DFT results

HSE06 on r2SCAN geometries predicts that an H atom (neighbours In at 1.82 Å (which has 3 O); nearest O at 2.70 and 2.77 Å) at an O vacancy with one H 2.5 Å away (charge -1; as H on metal; the missing O was bonded to 4 In; the metals nearest to the vacant site are In at 1.9 Å, In at 2.0 Å, In at 2.5 Å, In at 2.7 Å and Ga at 3.6 Å) in low-density amorphous InGaZnO4 (5.53 g/cm³) (remark: such values missed their lab check, which had only other elements; a learned potential made the glass; metals trap two of the electrons, and in HSE06 such forms are almost never as stable as charge +1; includes a lasting rearrangement of the glass) has a C_Q(²H) of 0.046 MHz and an asymmetry η_Q of the quadrupole coupling tensor of 0.07. r2SCAN predicts that an H atom (neighbours In at 1.90 Å (which has 5 O), In at 1.97 Å (6 O); nearest O at 2.48 and 2.53 Å) at interstitial H (charge -1; as H on metal; nearest metals In at 1.9 Å, In at 2.0 Å, Ga at 3.0 Å, Ga at 3.2 Å and In at 3.4 Å) in In-Ga-Zn oxide (amorphous, 2:3:1 metal atomic ratio) (remark: such values missed their lab check, which had only other elements; a learned potential made the glass; the structure isn't a minimum in HSE06; usually not the lowest form at this charge) has a C_Q(²H) of 0.039 MHz and an asymmetry η_Q of the quadrupole coupling tensor of 0.66. LAK on r2SCAN geometries predicts that an H atom (neighbours Zn at 1.68 Å (which has 4 O), Ga at 1.73 Å (3 O); nearest O at 2.42 and 2.50 Å) at an O vacancy holding one H (charge -1; as H on metal; the missing O was bonded to 2 Ga and 1 Zn; nearest metals Ga at 1.5 Å, Ga at 1.5 Å, Zn at 2.1 Å, Zn at 3.5 Å and Zn at 3.6 Å) in In-Ga-Zn oxide (amorphous, 1:4:1 metal atomic ratio) (remark: such values missed their lab check, which had only other elements; a learned potential made the glass; metals trap two of the electrons, and in HSE06 such forms are almost never as stable as charge +1) has a C_Q(²H) of 0.060 MHz and an asymmetry η_Q of the quadrupole coupling tensor of 0.41. r2SCAN gives an H atom (of a hydroxyl; nearest O at 0.977 and 1.93 Å; its O has In at 2.19 Å (which has 6 O), In at 2.26 Å (7 O), In at 2.26 Å (5 O)) at interstitial H (charge -1; as a hydroxyl; nearest metals In at 2.4 Å, Ga at 2.6 Å, In at 2.6 Å, In at 2.7 Å and In at 2.8 Å) in amorphous In-Ga oxide (In:Ga = 3:1) (remark: such values missed their lab check, which had only other elements; a learned potential made the glass; it may ionize in a larger cell; metals trap two of the electrons, and in HSE06 such forms are almost never as stable as charge +1) a C_Q(²H) of 0.257 MHz and an asymmetry η_Q of the quadrupole coupling tensor of 0.04.